Calculated properties

At the HSE06 level, Cs2BaZn2Se3S [No. 8] shows a formation enthalpy of -1.3 eV per atom. According to CHGNet 0.3.0+D3(BJ) (machine-learned potential), MgBe5S2Te4 [No. 156] (-3% [0001] uniaxial strain) has a lowest optical-branch frequency at the BZ center (negative for an imaginary mode) of 14.83 1/cm. According to BEEF-vdW, the magnesium silver aluminum selenide Mg2AgAlSe4 [No. 121] has a volume per atom of 27 A^3/atom. According to PBEsol, ordered InSb0.75As0.25 [No. 221] has a calculated band-gap energy of 0.0 eV. At the PBEsol level, Na2TiF6 (sodium hexafluorotitanate) [No. 189] (same cell size and shape as Na2ZrF6) shows an average high-frequency dielectric constant of 2.689, an isotropically averaged refractive index n(λ → ∞) of 1.640 and a refractive index difference ne − no of 0.159. In the lab, unstrained Na2TiF6 (P321) shows a refractive index of 1.412 (at 589 nm, least principal value). According to HSE06, ZnS [P3m1] (-1% biaxial strain in the (11-20) plane) has a calculated band-gap energy of 3.4 eV. Measurements on unstrained ZnS (phase not stated) find a band gap of 3.6 eV (bulk). At the MS-B86bl level, RuCuAl2 [Fm-3m] shows a formation enthalpy of -0.5 eV per atom. According to r²SCAN, the Mg-Ta-Ni compound MgTaNi2 [No. 225] (same cell size and shape as MgTaRu2) has a net magnetization of 0.0 μB/atom. According to PET-MAD-S 1.6 (machine-learned potential), Ga2Al2PBi3 [P3m1] has a volume per atom of 29 A^3/atom. At the M05-2X level, ordered In0.2Al0.8P [No. 160] (under biaxial strain of -0.5% in the (0001) plane) shows a calculated smallest valence-to-conduction band gap at the same k-point of 5.033 eV. According to PBEsol, BaSb2Al2O7 [No. 155] (-2.4% [11-20] uniaxial strain) has a static k value of 9. According to PBEsol, Ba2Al3Ag [R-3m] has a DOS within ~0.2 eV of EF of 0.537 states/eV per atom, a polycrystalline shear modulus in the Voigt-Reuss-Hill approximation of 30.46 GPa, a Hill Young's modulus EH of 75.19 GPa, a C11 of 89.11 GPa, a C12 of 24.92 GPa and a C13 of 28.10 GPa.